Simulation summary

Formula, Symmetry, Method, Harmonic average of the effective mass of holes over crystal directions [m_0]
CdSb₂, Pna2₁, AM05, 0.347